Relaxed structures from a DFT study of a Ge vacancy near the interface of SiO2 on Si0.75Ge0.25(001) strained to Si

They can include metastable forms and reference structures, such as a clean host or a free molecule. Learned potentials proposed many of the starting structures, and made any amorphous part.

A periodic cell (Ge19H6O69Si113, charge -1, net moment 1 μB), relaxed in HSE06:
207
Lattice="10.8886 0 0 0 10.8886 0 0.5327 0.1803 30.2467" pbc="T T T"
O 2.802 8.233 0.143
O 8.264 2.776 0.356
Si 1.651 7.138 0.595
Si 3.914 9.352 0.634
Si 1.252 1.338 0.737
Si 4.433 4.13 0.708
Si 9.131 9.147 0.805
Si 7.179 1.67 0.924
Si 7.471 7.379 0.882
Si 9.27 3.895 1.034
Si 2.805 5.439 1.839
Si 2.797 0.061 1.973
Si 0.086 8.204 1.984
Si 5.566 8.237 1.953
Si 8.256 10.893 2.142
Si 10.889 2.672 2.189
Si 5.675 2.95 2.304
Si 8.078 5.547 2.304
Si 4.217 6.772 3.22
Si 4.201 1.403 3.32
Si 1.52 4.073 3.319
Si 1.458 9.564 3.336
Si 9.703 6.817 3.411
Si 6.864 9.541 3.436
Si 9.528 1.391 3.54
Si 6.553 4.492 4.024
Si 2.894 8.161 4.636
Si 2.909 2.759 4.705
Si 8.313 8.177 4.739
Ge 0.159 5.403 4.76
Ge 0.091 10.871 4.821
Ge 5.515 10.915 4.783
Si 8.191 2.87 4.856
Si 4.493 4.077 5.837
Ge 6.922 6.563 5.838
Ge 1.564 1.374 6.125
Ge 1.607 6.79 6.106
Si 4.205 9.45 6.113
Ge 6.974 1.35 6.204
Si 9.706 4.037 6.195
Si 9.654 9.454 6.173
Si 3.077 5.375 7.345
Si 5.63 8.037 7.354
Si 0.185 2.693 7.536
Si 5.571 2.744 7.48
Si 8.335 5.438 7.46
Si 0.177 8.117 7.492
Si 2.894 10.832 7.493
Si 8.35 10.832 7.541
Si 4.231 1.356 8.813
Si 1.647 4.052 8.767
Si 6.998 4.055 8.826
Si 4.271 6.782 8.811
Si 9.697 6.764 8.829
Si 6.952 9.424 8.788
Si 1.524 9.482 8.846
Si 9.683 1.344 8.89
Si 2.933 2.71 10.209
Si 8.334 2.723 10.24
Ge 0.208 5.37 10.168
Ge 5.621 5.403 10.222
Si 8.34 8.123 10.168
Si 2.908 8.15 10.197
Ge 5.577 10.843 10.173
Ge 11.039 10.826 10.255
Ge 1.577 1.348 11.623
Ge 6.927 1.365 11.634
Si 4.264 4.039 11.633
Si 9.719 4.043 11.619
Ge 1.561 6.762 11.616
Ge 7.013 6.796 11.642
Si 9.629 9.441 11.595
Si 4.207 9.53 11.61
Si 5.587 8.205 12.939
Si 8.263 10.788 12.939
Si 11.074 2.694 12.983
Si 2.957 5.399 13.012
Si 8.386 5.399 13.025
Si 10.973 8.078 12.954
Si 5.569 2.743 13.097
Si 2.901 10.871 13.07
Si 9.646 1.266 14.193
Si 1.586 4.03 14.343
Si 4.296 6.862 14.321
Si 1.452 9.416 14.264
Si 7.013 4.105 14.427
Si 9.667 6.779 14.442
Si 6.902 9.496 14.375
Si 4.211 1.392 14.506
Si 10.913 10.723 15.539
Si 8.398 2.622 15.63
Ge 11.121 5.389 15.742
Si 2.828 8.131 15.652
Ge 5.8 5.708 15.786
Si 8.263 8.172 15.762
Si 3.035 2.943 15.89
Ge 5.606 10.89 15.853
O 1.054 0.821 16.344
Si 10.088 3.607 16.902
Si 4.226 4.572 17.021
Si 3.979 9.588 17.044
Si 9.416 9.717 17.022
Si 7.325 1.145 17.097
Si 1.83 6.545 17.072
Si 0.809 2.003 17.419
O 2.32 2.605 17.386
Ge 6.931 7.148 17.488
O 3.051 5.581 17.591
O 8.393 10.884 17.59
H 3.048 10.518 17.738
H 9.634 4.005 18.247
O 5.044 3.96 18.293
O 10.01 8.932 18.338
O 6.837 2.007 18.399
O 1.1 7.164 18.393
Si 5.324 8.547 18.597
O 11.203 1.308 18.793
Si 6.334 3.39 19.069
Si 10.64 7.659 19.121
O 7.557 4.46 19.153
O 9.587 6.417 19.203
Si 8.01 6.014 19.388
O 5.912 9.842 19.443
O 4.716 7.545 19.759
Si 10.914 1.282 20.372
O 5.833 3.095 20.562
O 11.056 8.17 20.6
O 9.326 1.218 20.744
Si 5.623 10.413 20.933
O 0.689 10.802 20.946
O 4.633 0.795 20.999
O 0.664 2.622 20.975
O 7.744 6.304 20.982
O 3.255 2.987 21.251
Si 4.713 2.35 21.444
Si 4.545 7.683 21.367
O 7.027 10.902 21.538
Si 10.92 9.457 21.565
O 1.596 4.975 21.706
Si 8.577 0.262 21.83
Si 1.795 3.359 21.846
O 3.034 7.269 21.761
O 4.914 9.214 21.769
O 9.338 9.724 21.805
O 5.518 6.7 22.187
Si 7.008 6.138 22.423
Si 2.315 6.101 22.616
O 6.937 4.596 22.922
O 5.216 2.534 22.97
O 0.749 9.185 22.974
O 8.7 0.928 23.286
O 1.574 2.819 23.349
O 3.428 5.293 23.461
O 7.698 7.012 23.602
O 1.29 6.741 23.676
Si 6.163 3.509 23.851
H 1.929 3.284 24.107
Si 0.63 8.123 24.181
O 9.987 7.827 24.512
Si 8.085 1.231 24.74
O 7.194 2.577 24.666
O 5.257 4.293 24.938
Si 3.903 5.162 24.991
Si 8.556 7.275 24.954
O 7.192 10.847 25.226
O 1.356 8.702 25.478
O 4.166 6.627 25.599
O 9.342 1.507 25.712
O 2.688 4.388 25.741
O 8.705 5.861 25.741
O 7.926 8.407 25.936
O 5.437 8.922 26.111
H 2.829 10.636 26.152
Si 6.898 9.625 26.259
O 0.769 2.717 26.429
Si 4.549 7.713 26.741
Si 2.114 9.471 26.682
Si 10.149 2.277 26.874
Si 2.003 3.605 26.985
O 9.348 3.655 27.207
Si 8.961 5.236 27.216
O 3.191 8.4 27.292
O 3.137 2.664 27.633
O 5.284 4.213 27.707
O 6.994 10.284 27.746
O 1.028 9.977 27.768
O 10.195 6.076 27.868
O 5.373 6.884 27.87
O 5.387 1.497 27.98
O 7.597 5.422 28.05
O 10.294 1.209 28.086
O 1.492 4.64 28.099
Si 4.593 2.865 28.306
Si 6.027 5.491 28.399
Si 6.151 0.314 28.798
Si 10.993 10.81 28.808
Si 11.363 5.609 28.899
O 1.373 6.81 29.49
O 9.909 9.803 29.469
O 5.086 10.232 29.535
H 7.814 7.216 29.7
O 7.088 1.079 29.859
O 4.492 3.126 29.899
O 0.986 0.439 30.044
O 5.815 5.369 29.998
H 2.371 2.499 30.065
O 10.609 4.823 30.073

A periodic cell (Ge19H6O69Si113, charge -2), relaxed in HSE06:
207
Lattice="10.8886 0 0 0 10.8886 0 0.5327 0.1803 30.2467" pbc="T T T"
O 2.791 8.233 0.155
O 8.249 2.779 0.368
Si 1.645 7.132 0.615
Si 4.394 4.102 0.687
Si 3.909 9.351 0.651
Si 1.249 1.355 0.777
Si 7.492 7.417 0.845
Si 9.138 9.183 0.817
Si 7.15 1.695 0.957
Si 9.237 3.909 1.062
Si 2.815 5.438 1.834
Si 5.561 8.208 1.935
Si 2.795 0.057 1.995
Si 0.077 8.2 1.996
Si 8.248 0.024 2.164
Si 10.857 2.668 2.216
Si 5.645 3.007 2.318
Si 8.001 5.573 2.287
Si 4.43 6.559 3.225
Si 4.201 1.419 3.325
Si 1.52 4.069 3.316
Si 9.664 6.804 3.4
Si 1.511 9.497 3.354
Si 6.853 9.524 3.428
Si 9.504 1.402 3.59
Si 6.195 4.829 3.975
Si 3.002 8.045 4.601
Si 2.909 2.767 4.723
Si 8.296 8.165 4.748
Ge 5.518 0.028 4.781
Si 8.102 2.962 4.782
Ge 0.136 5.392 4.75
Ge 0.114 10.833 4.803
Si 4.481 4.096 5.884
Ge 6.899 6.565 5.882
Ge 1.554 1.363 6.119
Ge 1.611 6.774 6.083
Si 4.208 9.429 6.096
Ge 6.989 1.383 6.169
Si 9.673 4.004 6.164
Si 9.65 9.451 6.168
Si 3.046 5.362 7.367
Si 5.627 8.049 7.376
Si 0.169 2.687 7.523
Si 5.562 2.729 7.481
Si 8.332 5.418 7.454
Si 0.178 8.107 7.474
Si 2.89 10.813 7.477
Si 8.34 10.842 7.522
Si 4.225 1.34 8.806
Si 1.627 4.037 8.774
Si 6.99 4.043 8.825
Si 4.255 6.781 8.813
Si 9.692 6.753 8.815
Si 6.954 9.433 8.79
Si 1.518 9.471 8.838
Si 9.674 1.34 8.882
Si 2.926 2.695 10.204
Si 8.327 2.716 10.24
Ge 0.192 5.36 10.167
Ge 5.612 5.396 10.216
Si 2.897 8.147 10.201
Si 8.34 8.117 10.159
Ge 5.571 10.839 10.175
Ge 11.031 10.819 10.245
Ge 1.569 1.339 11.62
Ge 6.919 1.361 11.636
Si 4.255 4.029 11.627
Si 9.708 4.036 11.622
Ge 1.549 6.753 11.613
Ge 7.008 6.791 11.632
Si 9.624 9.434 11.59
Si 4.2 9.526 11.611
Si 5.581 8.198 12.935
Si 8.258 10.781 12.937
Si 11.067 2.687 12.982
Si 2.948 5.39 13.007
Si 8.375 5.395 13.025
Si 10.965 8.073 12.953
Si 5.56 2.739 13.097
Si 2.893 10.865 13.07
Si 9.641 1.259 14.192
Si 1.58 4.023 14.343
Si 4.288 6.855 14.316
Si 1.444 9.409 14.264
Si 7.004 4.1 14.427
Si 9.659 6.774 14.439
Si 6.895 9.49 14.372
Si 4.202 1.388 14.505
Si 10.906 10.717 15.539
Si 8.39 2.616 15.627
Ge 11.114 5.386 15.74
Si 2.821 8.123 15.651
Ge 5.79 5.703 15.785
Si 8.256 8.167 15.761
Si 3.028 2.939 15.891
Ge 5.6 10.886 15.851
O 1.046 0.809 16.355
Si 10.079 3.604 16.898
Si 4.218 4.568 17.022
Si 3.973 9.582 17.04
Si 9.407 9.712 17.019
Si 7.319 1.141 17.094
Si 1.823 6.539 17.072
Si 0.8 2.001 17.416
O 2.312 2.6 17.39
Ge 6.924 7.144 17.486
O 3.042 5.575 17.598
O 8.385 10.879 17.595
H 3.045 10.507 17.744
H 9.628 3.997 18.246
O 5.036 3.957 18.297
O 10.001 8.929 18.34
O 6.833 2.005 18.399
O 1.093 7.16 18.396
Si 5.319 8.543 18.592
O 11.19 1.314 18.795
Si 6.328 3.388 19.066
Si 10.632 7.657 19.12
O 7.551 4.458 19.159
O 9.58 6.415 19.21
Si 8 6.015 19.389
O 5.903 9.84 19.442
O 4.713 7.543 19.761
Si 10.905 1.284 20.372
O 5.831 3.09 20.562
O 11.047 8.169 20.6
O 9.319 1.223 20.75
Si 5.614 10.412 20.929
O 0.68 10.802 20.942
O 4.624 0.794 20.997
O 0.66 2.62 20.981
O 7.736 6.304 20.986
O 3.25 2.989 21.245
Si 4.708 2.349 21.441
Si 4.539 7.683 21.367
O 7.018 10.901 21.533
Si 10.912 9.457 21.562
O 1.589 4.976 21.7
Si 8.567 0.263 21.831
Si 1.793 3.361 21.845
O 3.028 7.271 21.756
O 4.905 9.215 21.769
O 9.33 9.726 21.803
O 5.511 6.704 22.192
Si 7.002 6.141 22.428
Si 2.305 6.104 22.611
O 6.929 4.596 22.922
O 5.21 2.533 22.967
O 0.745 9.191 22.97
O 8.681 0.926 23.287
O 1.584 2.823 23.35
O 3.416 5.297 23.456
O 7.692 7.012 23.608
O 1.274 6.745 23.663
Si 6.152 3.51 23.851
H 1.91 3.302 24.113
Si 0.623 8.129 24.178
O 9.977 7.841 24.503
Si 8.076 1.233 24.747
O 7.182 2.578 24.665
O 5.241 4.295 24.928
Si 3.893 5.175 24.989
Si 8.553 7.282 24.96
O 7.187 10.851 25.24
O 1.358 8.702 25.47
O 4.171 6.644 25.576
O 9.342 1.515 25.7
O 2.672 4.42 25.745
O 8.714 5.871 25.743
O 7.924 8.415 25.94
O 5.438 8.928 26.124
H 2.843 10.624 26.138
Si 6.898 9.631 26.282
O 0.763 2.733 26.4
Si 4.549 7.712 26.741
Si 2.116 9.47 26.679
Si 10.15 2.286 26.864
Si 1.996 3.609 26.982
O 9.341 3.657 27.193
Si 8.964 5.239 27.222
O 3.186 8.392 27.285
O 3.14 2.653 27.585
O 5.292 4.197 27.672
O 1.028 9.989 27.75
O 7.002 10.285 27.765
O 10.202 6.067 27.873
O 5.366 6.866 27.854
O 5.387 1.477 27.954
O 7.592 5.421 28.039
O 10.305 1.221 28.069
O 1.482 4.616 28.114
Si 4.594 2.849 28.272
Si 6.021 5.472 28.391
Si 6.145 0.316 28.817
Si 11.016 10.834 28.807
Si 11.359 5.594 28.924
O 1.377 6.793 29.499
O 9.936 9.84 29.479
O 5.079 10.229 29.539
H 7.827 7.286 29.653
O 7.06 1.103 29.877
O 4.476 3.106 29.853
O 1.041 0.484 30.001
O 5.796 5.342 29.979
O 10.591 4.811 30.083
H 2.391 2.547 30.153

A periodic cell (Ge19H6O69Si113, charge -3, net moment 1 μB), relaxed in HSE06:
207
Lattice="10.8886 0 0 0 10.8886 0 0.5327 0.1803 30.2467" pbc="T T T"
O 2.81 8.223 0.16
O 8.341 2.708 0.295
Si 1.681 7.109 0.65
Si 4.422 4.126 0.703
Si 3.949 9.312 0.689
Si 1.312 1.301 0.792
Si 7.483 7.403 0.827
Si 9.168 9.133 0.825
Si 7.234 1.612 0.859
Si 9.418 3.801 0.921
Si 2.856 5.451 1.894
Si 2.846 0.039 2.042
Si 0.116 8.2 2.026
Si 5.566 8.157 1.994
Si 8.278 5.527 2.056
Si 0.047 2.619 2.238
Si 5.721 2.873 2.177
Si 8.27 10.861 2.159
Si 4.228 1.453 3.374
Si 1.554 4.069 3.351
Si 4.411 6.564 3.357
Si 9.685 6.818 3.421
Si 1.514 9.518 3.4
Si 6.86 9.503 3.449
Si 9.577 1.314 3.57
Si 6.801 4.435 3.598
Si 2.977 8.067 4.63
Si 2.993 2.873 4.798
Si 8.226 2.859 4.766
Ge 0.15 5.401 4.766
Si 8.199 8.063 4.795
Ge 5.516 10.904 4.798
Ge 0.117 10.807 4.873
Ge 6.627 6.413 5.85
Si 4.465 4.34 5.989
Ge 1.567 1.42 6.109
Ge 1.58 6.806 6.129
Si 4.181 9.448 6.136
Ge 6.923 1.437 6.179
Si 9.651 4.056 6.186
Si 9.567 9.422 6.155
Si 8.242 5.453 7.439
Si 5.601 8.066 7.413
Si 0.14 2.707 7.528
Si 5.494 2.815 7.484
Si 2.941 5.375 7.476
Si 11.001 8.13 7.493
Si 2.858 10.855 7.493
Si 8.284 10.862 7.512
Si 4.204 1.379 8.816
Si 1.534 4.064 8.843
Si 6.963 4.058 8.844
Si 4.202 6.821 8.849
Si 9.626 6.758 8.817
Si 1.479 9.495 8.841
Si 6.895 9.469 8.812
Si 9.636 1.351 8.875
Si 2.887 2.72 10.219
Ge 5.573 5.418 10.225
Ge 10.995 5.386 10.211
Si 8.295 8.145 10.161
Si 2.851 8.178 10.228
Ge 5.528 10.873 10.201
Si 8.293 2.726 10.252
Ge 10.994 10.84 10.251
Ge 1.534 1.357 11.632
Si 4.22 4.053 11.642
Ge 1.504 6.773 11.627
Ge 6.97 6.814 11.642
Si 9.589 9.451 11.597
Si 4.158 9.554 11.633
Ge 6.882 1.384 11.656
Si 9.652 4.048 11.656
Si 5.546 8.219 12.946
Si 8.225 10.8 12.946
Si 11.036 2.706 12.997
Si 2.912 5.413 13.02
Si 8.326 5.414 13.045
Si 10.93 8.093 12.967
Si 5.526 2.764 13.114
Si 2.855 10.889 13.091
Si 9.613 1.272 14.204
Si 4.259 6.873 14.324
Si 1.412 9.424 14.28
Si 1.552 4.041 14.357
Si 6.964 4.119 14.447
Si 9.629 6.788 14.448
Si 6.865 9.508 14.381
Si 4.171 1.409 14.52
Si 8.362 2.633 15.636
Si 10.883 10.736 15.552
Si 2.799 8.142 15.661
Ge 11.085 5.403 15.754
Ge 5.762 5.728 15.799
Si 8.239 8.191 15.765
Si 3.006 2.962 15.903
Ge 5.572 10.905 15.862
O 1.033 0.825 16.361
Si 10.055 3.614 16.91
Si 4.194 4.592 17.034
Si 9.385 9.734 17.031
Si 7.295 1.156 17.099
Si 1.805 6.556 17.073
Si 3.957 9.592 17.059
Si 0.783 2.016 17.419
O 2.291 2.62 17.407
Ge 6.915 7.165 17.485
O 3.015 5.59 17.621
O 8.36 10.897 17.613
H 3.035 10.509 17.785
O 5.009 3.975 18.314
H 9.612 3.991 18.266
O 6.811 2.02 18.408
O 1.085 7.192 18.398
O 9.977 8.951 18.36
Si 5.326 8.557 18.595
O 11.186 1.315 18.801
Si 6.309 3.406 19.066
Si 10.619 7.672 19.116
O 7.531 4.477 19.161
O 9.578 6.42 19.194
Si 7.993 6.034 19.371
O 5.911 9.851 19.457
O 4.742 7.547 19.771
Si 10.904 1.282 20.374
O 5.823 3.102 20.567
O 11.04 8.165 20.603
O 9.318 1.216 20.753
Si 5.626 10.414 20.944
O 4.632 0.794 21.018
O 0.651 2.621 20.987
O 7.753 6.326 20.974
O 0.679 10.802 20.952
O 3.247 2.977 21.253
Si 4.71 2.352 21.448
Si 4.567 7.683 21.373
Si 10.916 9.451 21.566
O 7.025 10.906 21.561
O 1.596 4.978 21.686
O 3.05 7.272 21.747
Si 8.579 0.258 21.842
Si 1.789 3.361 21.845
O 4.925 9.214 21.787
O 9.335 9.718 21.815
O 5.539 6.704 22.203
Si 7.032 6.132 22.414
Si 2.334 6.097 22.592
O 6.979 4.575 22.875
O 5.219 2.543 22.973
O 0.76 9.175 22.967
O 8.725 0.92 23.296
O 1.571 2.839 23.351
O 3.468 5.28 23.397
O 7.731 6.976 23.608
O 1.326 6.734 23.669
Si 6.201 3.509 23.827
H 1.985 3.275 24.102
Si 0.656 8.113 24.177
O 10.014 7.806 24.501
O 7.213 2.565 24.648
Si 8.097 1.215 24.75
O 5.326 4.343 24.897
Si 3.925 5.134 24.933
Si 8.587 7.253 24.96
O 7.19 10.829 25.203
O 1.382 8.702 25.466
O 2.742 4.247 25.596
O 4.096 6.593 25.577
O 9.345 1.486 25.729
O 8.755 5.855 25.762
O 7.945 8.399 25.911
O 5.441 8.86 26.018
H 2.856 10.626 26.136
Si 6.884 9.592 26.224
O 0.772 2.716 26.421
Si 4.546 7.678 26.701
Si 2.137 9.469 26.681
Si 10.163 2.262 26.89
Si 2.039 3.595 26.912
O 9.356 3.638 27.198
Si 8.984 5.22 27.247
O 3.217 8.396 27.274
O 3.137 2.652 27.606
O 5.301 4.175 27.665
O 6.94 10.226 27.707
O 5.391 6.845 27.799
O 1.051 9.977 27.754
O 1.611 4.796 27.875
O 10.2 6.048 27.933
O 5.374 1.461 27.984
O 7.599 5.395 28.037
O 10.331 1.194 28.087
Si 4.593 2.842 28.296
Si 6.026 5.458 28.376
Si 6.149 0.271 28.797
Si 11.039 10.806 28.831
Si 0.569 5.56 28.86
O 1.382 6.765 29.539
O 9.958 9.802 29.48
H 7.772 7.347 29.626
O 5.096 10.216 29.567
O 7.186 1.011 29.766
O 4.472 3.136 29.865
O 10.861 4.497 29.891
O 1.061 0.439 30.029
O 5.791 5.365 29.961
H 2.428 2.477 30.135

A periodic cell (Ge19H6O69Si113, charge -1, net moment 1 μB), relaxed in HSE06:
207
Lattice="10.8886 0 0 0 10.8886 0 0.5327 0.1803 30.2467" pbc="T T T"
O 2.801 8.226 0.19
O 8.342 2.693 0.322
Si 4.395 4.076 0.611
Si 1.679 7.1 0.642
Si 3.949 9.312 0.679
Si 1.302 1.298 0.783
Si 7.234 1.589 0.846
Si 7.512 7.43 0.757
Si 9.19 9.152 0.791
Si 9.402 3.801 0.931
Si 2.868 5.401 1.854
Si 2.841 0.037 2.033
Si 8.234 5.56 2.03
Si 0.103 8.187 2.017
Si 5.609 8.153 1.956
Si 5.669 2.846 2.116
Si 0.047 2.625 2.235
Si 8.274 10.85 2.156
Si 4.515 6.473 3.248
Si 1.55 4.076 3.347
Si 4.221 1.441 3.368
Si 9.659 6.81 3.417
Si 1.541 9.48 3.377
Si 6.854 9.497 3.448
Si 6.614 4.542 3.462
Si 9.522 1.375 3.555
Si 3.039 8.003 4.653
Si 2.994 2.875 4.777
Si 8.117 2.951 4.774
Ge 0.141 5.407 4.76
Si 8.178 8.055 4.793
Ge 0.108 10.826 4.843
Ge 5.513 10.904 4.794
Ge 6.662 6.481 6.032
Ge 1.563 1.424 6.118
Si 4.434 4.296 6.121
Ge 1.572 6.805 6.129
Si 4.19 9.45 6.14
Ge 6.918 1.435 6.177
Si 9.629 4.074 6.175
Si 9.568 9.43 6.163
Si 11.01 2.716 7.521
Si 5.542 2.792 7.548
Si 2.924 5.43 7.531
Si 8.271 5.444 7.51
Si 5.578 8.11 7.487
Si 11.014 8.149 7.499
Si 2.856 10.854 7.497
Si 8.298 10.882 7.519
Si 4.186 1.379 8.837
Si 9.648 6.79 8.847
Si 6.92 9.502 8.843
Si 9.642 1.363 8.892
Si 1.526 4.058 8.852
Si 6.978 4.064 8.904
Si 4.2 6.843 8.911
Si 1.482 9.508 8.859
Si 2.878 2.725 10.24
Ge 11.009 5.399 10.229
Si 8.306 8.163 10.19
Ge 5.531 10.893 10.222
Si 8.311 2.727 10.29
Ge 5.578 5.43 10.266
Si 2.844 8.203 10.267
Ge 10.999 10.852 10.268
Si 9.598 9.467 11.621
Ge 1.534 1.364 11.656
Ge 6.889 1.393 11.681
Si 4.217 4.058 11.661
Si 9.667 4.061 11.677
Ge 1.506 6.784 11.653
Ge 6.979 6.83 11.666
Si 4.165 9.573 11.657
Si 11.042 2.716 13.021
Si 2.914 5.422 13.038
Si 10.932 8.102 12.987
Si 5.553 8.234 12.965
Si 8.227 10.809 12.968
Si 5.528 2.772 13.131
Si 8.337 5.427 13.064
Si 2.86 10.902 13.113
Si 9.611 1.285 14.22
Si 4.263 6.884 14.339
Si 1.418 9.432 14.294
Si 1.556 4.051 14.378
Si 6.872 9.517 14.403
Si 4.176 1.418 14.539
Si 6.971 4.129 14.462
Si 9.636 6.799 14.47
Si 10.888 10.747 15.562
Si 8.367 2.645 15.656
Si 2.803 8.152 15.674
Ge 11.089 5.41 15.773
Ge 5.765 5.736 15.809
Si 8.249 8.203 15.782
Si 3.011 2.969 15.922
Ge 5.575 10.912 15.877
O 1.047 0.858 16.33
Si 10.062 3.622 16.929
Si 4.199 4.599 17.049
Si 7.296 1.164 17.115
Si 1.808 6.568 17.09
Si 3.957 9.603 17.071
Si 9.397 9.746 17.051
Si 0.789 2.017 17.427
O 2.296 2.625 17.418
Ge 6.924 7.168 17.489
O 3.022 5.603 17.621
O 8.364 10.906 17.614
H 3.028 10.524 17.779
O 5.02 3.986 18.317
H 9.62 4.004 18.282
O 6.806 2.024 18.415
O 1.088 7.205 18.406
O 9.983 8.959 18.37
Si 5.33 8.563 18.6
O 11.177 1.281 18.779
Si 6.314 3.412 19.08
Si 10.623 7.68 19.135
O 7.541 4.477 19.152
O 9.58 6.429 19.193
Si 8.002 6.03 19.379
O 5.92 9.857 19.447
O 4.751 7.545 19.762
Si 10.905 1.277 20.361
O 5.824 3.113 20.576
O 11.042 8.171 20.618
O 9.321 1.215 20.744
O 0.656 2.63 20.932
Si 5.629 10.42 20.939
O 4.636 0.799 21.001
O 7.746 6.323 20.972
O 0.687 10.807 20.951
O 3.245 2.981 21.245
Si 4.706 2.353 21.447
Si 4.566 7.687 21.367
O 1.589 4.987 21.646
Si 10.925 9.463 21.578
O 7.029 10.905 21.553
O 3.046 7.281 21.726
Si 8.581 0.265 21.839
Si 1.779 3.37 21.81
O 4.925 9.217 21.774
O 9.345 9.729 21.831
O 5.533 6.706 22.199
Si 7.022 6.128 22.412
Si 2.325 6.1 22.559
O 6.968 4.574 22.879
O 5.214 2.533 22.973
O 0.774 9.188 22.977
O 8.712 0.94 23.29
O 1.532 2.853 23.316
O 3.456 5.275 23.364
O 1.325 6.731 23.649
O 7.723 6.973 23.604
Si 6.187 3.506 23.826
H 1.947 3.291 24.062
Si 0.661 8.107 24.167
O 10.017 7.803 24.485
Si 8.087 1.223 24.743
O 7.196 2.57 24.664
O 5.3 4.339 24.89
Si 3.913 5.152 24.898
Si 8.593 7.249 24.942
O 7.195 10.831 25.211
O 4.105 6.615 25.533
O 1.376 8.671 25.478
O 2.714 4.311 25.596
O 9.334 1.486 25.73
O 8.764 5.851 25.751
O 7.956 8.388 25.909
O 5.453 8.866 26.027
H 2.865 10.609 26.106
Si 6.902 9.583 26.213
O 0.774 2.716 26.382
Si 4.554 7.673 26.675
Si 2.152 9.455 26.661
Si 10.171 2.266 26.864
Si 2.04 3.588 26.877
O 9.375 3.64 27.209
Si 9.001 5.222 27.227
O 3.231 8.388 27.275
O 3.159 2.625 27.519
O 5.355 4.13 27.629
O 6.972 10.196 27.716
O 5.387 6.813 27.77
O 1.086 9.978 27.757
O 1.615 4.717 27.934
O 10.227 6.047 27.915
O 5.38 1.415 27.953
O 7.626 5.403 28.045
O 10.36 1.21 28.078
Si 4.606 2.807 28.216
Si 6.043 5.434 28.33
Si 6.166 0.246 28.773
Si 11.061 10.816 28.8
Si 0.575 5.547 28.851
O 1.415 6.738 29.54
O 9.971 9.819 29.463
H 7.779 7.368 29.566
O 5.127 10.194 29.581
O 7.173 1.012 29.764
O 4.44 3.099 29.791
O 10.821 4.561 29.936
O 5.781 5.332 29.923
O 1.056 0.432 30.038
H 2.422 2.49 30.147
